First-principles data

formula & symmetry & theory & V/N [A^3/atom] \\
\hline
Mg3Y3AgSi2 & P-62m & DFT (r2SCAN) & 22 \\
ZnSnMg$_{4}$O$_{6}$ & P$\bar{3}$m1 & DFT-PBEsol & 10 \\